CuTlO2 [R-3m] / MACE-MPA-0 (machine-learned potential) / minimum optical phonon frequency ω_min at the Γ point (imaginary modes negative): 92.28 cm-1
HfTi2S6 [R-3] / rVV10 / minimum optical phonon frequency ω_min at the Γ point (imaginary modes negative): 32.41 cm-1
Ti2Cr intermetallic [Cmcm], biaxially strained by -0.5% in the (001) plane / SevenNet-l3i5 (machine-learned potential) / minimum optical phonon frequency ω_min at the Γ point (imaginary modes negative): 113.0 cm-1
HfTiNbSn intermetallic [P4mm] / PET-OMat-S (machine-learned potential) / minimum optical phonon frequency ω_min at the Γ point (imaginary modes negative): 119.0 cm-1
SbTe5 [P2/m], biaxially strained by +3% in the (001) plane / DFT (PBEsol) / minimum optical phonon frequency ω_min at the Γ point (imaginary modes negative): -31.86 cm-1
Ti4MoRu3 intermetallic [P4/mmm] / SevenNet-l3i5 (machine-learned potential) / minimum optical phonon frequency ω_min at the Γ point (imaginary modes negative): 65.18 cm-1
In3Al2P4Sb [R3m], biaxially strained by +1.5% in the (0001) plane / DFT (PBEsol) / minimum optical phonon frequency ω_min at the Γ point (imaginary modes negative): 29.49 cm-1
Ge5Sn3C6 [Cm] / PET-MAD-S 1.6 (machine-learned potential) / minimum optical phonon frequency ω_min at the Γ point (imaginary modes negative): 39.48 cm-1
Li2HgPbO4 (lithium mercury lead oxide) [I-42m] / SevenNet-0 (machine-learned potential) (remark: doubtful: it relaxed to a cell whose proportions differ from the given one's by over 8%) / minimum optical phonon frequency ω_min at the Γ point (imaginary modes negative): 40.90 cm-1
CsSbS2 [R3m] / DFT (PBEsol) / minimum optical phonon frequency ω_min at the Γ point (imaginary modes negative): 35.72 cm-1
KNaAsH [P3m1] / vdW-DF2 / minimum optical phonon frequency ω_min at the Γ point (imaginary modes negative): 59.39 cm-1
KRbCdZn2Se4 [Cm] / DFT (PBEsol) / minimum optical phonon frequency ω_min at the Γ point (imaginary modes negative): 31.74 cm-1 / average ε∞: 5.822 / n∞ (orientational average): 2.413